First-principles data

orthorhombic BeTiN2 [Pna21] by r2SCAN+rVV10 -> heat of formation -1.46 eV per atom
Pbam Y4C5(010) on F-43m BN(110) by r2SCAN+rVV10 (remark: this method failed a lab check: work of separation) -> work of separation 2.24 J/m2
cubic NaCl(110) on top of orthorhombic Ba2ZnAs2(010) by r2SCAN+rVV10 with HSE06 band edges -> VBO (film relative to the substrate) -4.48 eV, CBO (film relative to the substrate) 1.09 eV
cubic NaBr(100) covered by TiSi2(001) (Cmcm) by r2SCAN+rVV10 with HSE06 band edges (remark: this method failed a lab check: a barrier's change between two metals on one substrate) -> n-type SBH 2.24 eV, p-type SBH 3.10 eV